{"formula": "indium (In)", "case": "(110) surface slab, ca. 15 Å thick, outermost indium exchanged for antimony", "xc": "DFT-PBEsol", "work function [eV]": 4.53}
{"formula": "α-mercury sulfide(10-10) surface", "case": "4.8 Å slab", "xc": "DFT-PBEsol", "remark": "doubtful: a label or description may not fit the structure that was computed", "surface energy [J/m²]": 0.45}
{"formula": "orthorhombic Co2 Si2 Ti1 V1", "sg": "Pmn21", "case": "neutral silicon-on-cobalt antisite (Si_Co) (site 2 of 2), 24 atoms/cell", "xc": "DFT-PBE", "mean outward shift of the defect site's first shell of neighbours [Å]": 0.125, "largest shift of a host atom [Å]": 0.157}
{"formula": "hexagonal Sb1 Se4 V1", "sg": "P-6m2", "case": "tungsten at the vanadium position (W_V), at a (0001) biaxial strain of +2% (ordered structure's axes), site fraction 1/4", "xc": "PET-OMat-S (machine-learned potential)", "remark": "doubtful: it includes the strain energy of another functional's geometry", "substitution energy [eV]": 0.79}
{"formula": "tetragonal N3 Ti2 V1(110) surface", "sg": "I4/mmm", "case": "8.3 Å slab", "xc": "DFT (r2SCAN)", "work function [eV]": 2.98}
{"formula": "Ni1 Pd1 Si2", "case": "(010) surface slab, slab thickness of about 12 Å, indexed in the ordered cell, Pd atoms nearest the surface replaced with Pt", "xc": "optB88-vdW", "work function [eV]": 4.66}
{"formula": "Ca2Sn", "sg": "Pnma", "case": "(001) surface, 9.6 Å film", "xc": "DFT-PBE", "work function [eV]": 3.09}
{"formula": "hexagonal Co6 Mo1 Nb1", "sg": "P-6m2", "xc": "DFT-PBEsol", "density of states within about 0.4 eV of the Fermi level [states/eV per atom]": 0.957}
{"formula": "tetragonal ordered Hf0.5Zr0.5O2(110) surface", "sg": "I41/a", "case": "7.2 Å slab", "xc": "DFT-PBE", "electron affinity [eV]": 2.34}
{"formula": "monoclinic ordered ZnSi0.5Ge0.5N2", "sg": "Pc", "xc": "hybrid DFT (HSE06)", "remark": "doubtful: it includes the strain energy of another functional's geometry", "energy of mixing from ZnGeN2 and ZnSiN2 in the Pna21 structure [meV/atom]": 2.263}
{"formula": "rhombohedral Bi2 Mn1 Se2 Te2", "sg": "R3m", "case": "2D form, 2L", "xc": "PBE+D3(BJ)", "net moment [μB per atom]": 0.71}
{"formula": "B1 cadmium selenide", "expt.": "bulk modulus 74 GPa (6-coordinate, high-pressure phase)", "xc": "MACE-MPA-0 (machine-learned potential)", "bulk modulus [GPa]": 57}
{"formula": "monoclinic ordered TiSi0.75Ge0.25", "sg": "P2/m", "xc": "RPBE", "density of states within about 0.4 eV of the Fermi level [states/eV per atom]": 0.649}
{"formula": "monoclinic ordered GaP0.8Sb0.1As0.1", "sg": "Pm", "xc": "MACE-MPA-0 (machine-learned potential)", "bulk modulus [GPa]": 74}
{"formula": "rhombohedral ordered In0.75Ga0.25AlO3", "sg": "R3", "xc": "AM05", "mean electron mass [electron masses]": 0.30}
{"formula": "rhombohedral Sb1 Sc1 Se1 Te2", "sg": "R3m", "case": "2D form, 1-layer-thick film", "xc": "r²SCAN+D3(BJ)", "remark": "doubtful", "ionization potential [eV]": 5.25}